formula, space group, theory, result
MoPt2Si3, Pmc21, DFT (r2SCAN), energy of formation -0.65 eV/atom
jeppeite (Ti6K2O13), C2/m, "HSE06, on the structure from r2SCANh, of the electrons alone, at long wavelengths", refractive index in HSE06 2.088; birefringence in HSE06 0.222
CuAg2AsS4, Pmn2_1, DFT (r2SCAN), density 4.79 g/cm³; energy above competing phases 25 meV/atom; cohesive energy 3.22 eV/atom
CuSbS3, Cc, r2SCAN+rVV10, shear modulus 19 GPa; Young's modulus 46 GPa
Ag6BaGe2(102) slab, P4/mmm, r2SCAN+rVV10, surface energy 1.00 J/m2
CaBaF4(021) slab, Cmc2_1, r2SCAN+rVV10, surface energy 0.57 J/m2
PSe2(10-1) slab, P2_1, r2SCAN+rVV10, surface energy 0.18 J/m2
Zn5Te4S, Imm2, "strained cells' levels (r2SCAN, without spin-orbit coupling)", holes' deformation potential 2.7 eV